Computed values

## polar orthorhombic ZrO2 (space group 29) with cation-site Pr at 12.5% and compensating O vacancies on 3.12% of the O sublattice, σ = 0, single SQS configuration, Zr28Pr4O62
r2SCAN+rVV10 results
remark: the polar phase is strongly distorted
average Born effective charge of Pr: 4.16 e
average Born effective charge of Zr: 5.34 e
average Born effective charge of O: -2.68 e